- monoclinic As2Se3 (P21/c), interstitial Cl: r2SCAN+rVV10 (remark: the guest may have taken a host atom's site; this charge state isn't settled) distance from the Cl atom to its nearest neighbour, As (charge +3) 2.26 Å